First-principles data

Pd2SrAs2(1 0 4) surface (I4/mmm, #139) by PBEsol -> surface energy 0.8 J/m2